Calculated properties

r²SCAN+rVV10 gives the band of the antisymmetric Ga-C stretch of CH3 bonded to Ga (2 modes per cell) at the reacting site after the step Hf-O-H* + GaMe3 → Hf-O-GaMe2* + CH4 (earlier: HfCl4 binds at O-H and loses Cl as HCl, then H2O replaces the grafted group's Cl with OH, releasing HCl (three times)) on low-cristobalite SiO2(101) (single-silanol coverage: 4.9 nm⁻²) (simulation cell of 1.6 nm²) (remark: the product may have lower forms) a ⟨d⟩ of the stretching bonds of 1.949 Å and a Cartesian IFC between the bonded atoms in the bond direction of 12.6 eV/Å².

rev-vdW-DF2 predicts that the band of the antisymmetric Hf-O stretch of O bonded to four Hf (mixed with the Hf-O stretch of OH bonded to two Hf; one mode per cell) at the reacting site after the step O-HfCl3* + H2O → O-HfCl2(OH)* + HCl (earlier: HfCl4 binds at O-H and loses Cl as HCl) on hydroxylated monoclinic HfO2(-111), with 2.3 terminal OH and 2.3 bridging OH per nm² (1.3 nm² cell) (remark: the product may have lower forms) has a ⟨d⟩ of the stretching bonds of 2.239 Å.